Computed values

With r2SCAN+rVV10, we obtain for PtSi2As4 (P21/c) a computed Eg of 0.0 eV.
With DFT (r2SCAN), we obtain for Sr6(O2)7 (C2/m) a V/N of 14 Å3/atom.
With r2SCAN+rVV10, we obtain for Te2S3 (#1) a magnetization M of 0.0 μ_B/atom.
Calculations on zinc blende cobalt(II) oxide with r2SCAN+U yield a largest atom-resolved magnetic moment of 2.44 μ_B, a Js of 0.00 T and an energy of the lowest non-ferromagnetic order relative to the ferromagnetic state of -72 meV per magnetic atom. Experimentally, CoO (rock salt, Fm-3m) has an ordered moment of 3.7 μB (for Co).
Calculations on TiTaB4 (#71) with DFT (r2SCAN) yield a magnetization M of 0.0 μ_B/atom.
Calculations on HgMn4Te4 (I4/mmm) with hybrid DFT (HSE06) yield a computed smallest direct gap of 2.93 eV, a computed band gap with SOC of 2.35 eV, a crystallographic density Dx of 4.95 g/cm³ and an E_hull (compound itself excluded from the hull) of 23 meV per atom.
With r2SCAN+rVV10, we obtain for ZrRuP2 (#57) a V/N of 16 Å3/atom.
With DFT (r2SCAN), we obtain for Sr3Sc2O5Se (#123) a V/N of 17 Å3/atom.